TiZr<sub>3</sub>Pt<sub>4</sub> in Pmmm by EAM (force field) → shear modulus (Hill average) 28.11 GPa, Young's modulus (Hill average) 79.61 GPa, Poisson's ratio (Hill average) 0.416, longitudinal speed of sound in a polycrystal 4.023 km/s, transverse speed of sound in a polycrystal 1.526 km/s, elastic Debye temperature 193.3 K
Ni<sub>5</sub>Ag<sub>3</sub> in Pmm2 by EAM (force field) → shear modulus (Hill average) 25.78 GPa, Young's modulus (Hill average) 72.12 GPa, Poisson's ratio (Hill average) 0.399, longitudinal speed of sound in a polycrystal 4.057 km/s, transverse speed of sound in a polycrystal 1.665 km/s, elastic Debye temperature 234.1 K
LiAuH<sub>2</sub> in R-3m by DFT (PBEsol) → shear modulus (Hill average) 27.51 GPa, Young's modulus (Hill average) 69.82 GPa, elastic constant C11 83.06 GPa, elastic constant C12 35.45 GPa, elastic constant C13 25.25 GPa
KTlZn<sub>2</sub>P<sub>2</sub> in P-3m1 by PET-OMat-S (machine-learned potential) → shear modulus (Hill average) 23.99 GPa, Young's modulus (Hill average) 59.30 GPa, elastic constant C11 103.1 GPa, elastic constant C12 32.45 GPa, elastic constant C13 13.88 GPa, elastic constant C33 45.01 GPa
A15 Nb3Sn in Pm-3n by PET-OMat-S (machine-learned potential) (remark: doubtful: the cell is unstable against strain in DFT) → shear modulus (Hill average) 28.60 GPa, Young's modulus (Hill average) 80.63 GPa, elastic constant C11 202.3 GPa, elastic constant C12 121.8 GPa, elastic constant C44 22.70 GPa, Poisson's ratio (Hill average) 0.410; vs lab value: Young's modulus 130 GPa (A15, polycrystal, 300 K, reacted layer, about 1-2 at.% Cu, slightly Sn-poor, vibrating reed), C11 253.8 GPa (single crystal, 300 K, 24.5 at.% Sn, ultrasonic), C12 112.4 GPa (single crystal, 300 K, 24.5 at.% Sn, ultrasonic), C44 39.6 GPa (single crystal, 300 K, 24.5 at.% Sn, ultrasonic)
MgInF<sub>5</sub> in C2/c by MACE-MPA-0 (machine-learned potential) → shear modulus (Hill average) 40.45 GPa, Young's modulus (Hill average) 104.5 GPa, Poisson's ratio (Hill average) 0.291, longitudinal speed of sound in a polycrystal 5.821 km/s, transverse speed of sound in a polycrystal 3.159 km/s, elastic Debye temperature 438.6 K
Li<sub>3</sub>AgLu<sub>4</sub>S<sub>8</sub> in P-3m1 by PET-OMat-S (machine-learned potential) → shear modulus (Hill average) 21.31 GPa, Young's modulus (Hill average) 56.32 GPa, elastic constant C11 117.7 GPa, elastic constant C12 37.65 GPa, elastic constant C13 18.07 GPa, elastic constant C33 96.41 GPa
Ti<sub>2</sub>GaN in R-3m by MACE-MPA-0 (machine-learned potential) → shear modulus (Hill average) 80.53 GPa, Young's modulus (Hill average) 204.0 GPa, elastic constant C11 277.8 GPa, elastic constant C12 81.45 GPa, elastic constant C13 82.78 GPa, elastic constant C33 261.0 GPa